First-principles data

1. Ru4Zn2GaGe (space group P4/mmm, no. 123), Al-on-Ge substitution (Al_Ge), on 1 of 4 sublattice sites: DFT (PBEsol) density of states within about 0.4 eV of the Fermi level 1.013 states/eV per atom
2. SrLa3Al8 (space group Cm, no. 8), neutral La-on-Al antisite defect (La_Al) (site 1 of 4), 36-atom simulation cell: r2SCAN meta-GGA density of states within about 0.4 eV of the Fermi level 0.524 states/eV per atom
3. ZrPtGe (space group P63mc, no. 186), Ga-on-Ge substitution (Ga_Ge), on 1 of 12 sublattice sites: HSE06 hybrid DFT density of states within about 0.4 eV of the Fermi level 0.093 states/eV per atom
4. TiCu2Sb (space group P4/mmm, no. 123): r2SCAN meta-GGA density of states within about 0.4 eV of the Fermi level 0.453 states/eV per atom
5. La7YCo3 (space group P3, no. 143), neutral Y-on-La antisite defect (Y_La) (site 3 of 3), 33-atom simulation cell: DFT-LDA density of states within about 0.4 eV of the Fermi level 1.112 states/eV per atom
6. BaMg7Al5 (space group Cm, no. 8), neutral vacant Al site (Va_Al) (next to 3 Al and 7 Mg), 26-atom simulation cell: r2SCAN meta-GGA density of states within about 0.4 eV of the Fermi level 0.372 states/eV per atom
7. Co2NiCu5 (space group Pmm2, no. 25), neutral Cu-on-Ni antisite defect (Cu_Ni), 32-atom simulation cell: r2SCAN meta-GGA density of states within about 0.4 eV of the Fermi level 0.563 states/eV per atom, spin polarisation near the Fermi level -35.78 %, net spin moment of the cell 14.52 μB, largest spin moment on one atom 1.918 μB
8. Ti2TaNbC4 (space group Pmmm, no. 47), neutral vacant Ti site (Va_Ti), 32-atom simulation cell: DFT (PBEsol) density of states within about 0.4 eV of the Fermi level 0.275 states/eV per atom
9. Sr2Ag3Zn (space group Fmmm, no. 69): SOGGA density of states within about 0.4 eV of the Fermi level 0.511 states/eV per atom
10. Sr3LaPd4 (space group P4/mmm, no. 123), Ag-on-Pd substitution (Ag_Pd) (8-fold site), on 1 of 16 sublattice sites: r2SCAN meta-GGA density of states within about 0.4 eV of the Fermi level 0.377 states/eV per atom
11. Y5ScAl4 (space group P4/mmm, no. 123): r2SCAN meta-GGA density of states within about 0.4 eV of the Fermi level 0.682 states/eV per atom
12. Y5SbSe4 (space group C2/m, no. 12), Cl-on-Se substitution (Cl_Se) (site 2 of 2), on 1 of 20 sublattice sites: DFT-LDA density of states within about 0.4 eV of the Fermi level 0.496 states/eV per atom